First-principles data

(-111)-oriented monoclinic HfO2 after surface hydroxylation (2.3 × 10¹⁴ terminal and 2.3 × 10¹⁴ bridging OH groups/cm²), F atom (bonded to Cl) of intact adsorbed ClF3, coverage = 0.76/nm2 by HSE06 ΔSCF on r²SCAN+rVV10 geometries (remark: its lab check passed, but had no case like this; partly dissociated, with a bond stretched by over 18%; at best metastable, as a reacted form is lower; less sure, as electrons probably drifted into a level that the hole pulls down) => core-level F 1s binding energy (from the vacuum level of the adsorbate-free surface, calibrated to one measured line) 689.04 eV
SiO2 (amorphous, 4.1 surface F per nm²), surface F atom (bonded to Si, and to Hf of the adsorbate; 0.5 Å below the adsorbate-free surface's top heavy atom) beside intact adsorbed HfCl4, coverage = 0.69/nm2 by PBEsol ΔSCF on r²SCAN+rVV10 geometries (remark: its lab check passed, but had no case like this; one small patch, and a learned potential made the glass; the surface is metastable, as it has a lower form) => core-level F 1s binding energy (from the vacuum level of the adsorbate-free surface, calibrated to one measured line) 693.62 eV
pristine am-InGaZnO4 surface, F atom (bonded to W, and to Zn of the surface) of intact adsorbed WF6, coverage = 0.86/nm2 by r²SCAN ΔSCF on r²SCAN+rVV10 geometries (remark: its lab check passed, but had no case like this; one small patch, and a learned potential made the glass; partly dissociated, with a bond stretched by over 18%; a bond of the surface opens) => core-level F 1s binding energy (from the vacuum level of the adsorbate-free surface, calibrated to one measured line) 691.31 eV
clean NiSi(010) (Pnma setting, b the shortest axis), F atom (bonded to Si of the surface; one of 3 alike) of reacted SF6 (split into F3S (on Ni) and 3 × F (on Si)), coverage = 0.89/nm2 by PBEsol ΔSCF on r²SCAN+rVV10 geometries (remark: its lab check passed, but had no case like this; the thin slab distorts; the surface is metastable, as it has a lower form; other products may be lower) => core-level F 1s binding energy (from the Fermi level, calibrated to one measured line) 685.05 eV